First-principles data

Crystal & Theory & Log10 of the holes per cm³ & Log10 of the solubility per cm³ & Supersaturation [eV] \\
\hline
diamond (C) doped with boron to 10^18.8 cm⁻³ at a growth temperature of 1700 °C & VASP (PBEsol) & 17.50 & 20.32 & -1.24 \\